gas-phase dissociative electron attachment e⁻ + AlF3(PMe3) → AlF2(PMe3)⁻ (as loosely held pieces) + F by B2GP-PLYP-D3(BJ)//ωB97X-D3(BJ) (remark: not checked against measurements) => thermochemical threshold energy at 0 K 6.00 eV